Within rev-vdW-DF2, Pt(CH3)3Cp adsorbed on Si-terminated PtSi(011) (axes b < a < c) precovered with 3.8 N(CH3)2 per nm² (1.58 nm² cell) is found to have a r_max(Pt–C), adsorbate-internal bonds of 2.35 Å and a largest C-C bond length inside the adsorbate of 1.44 Å.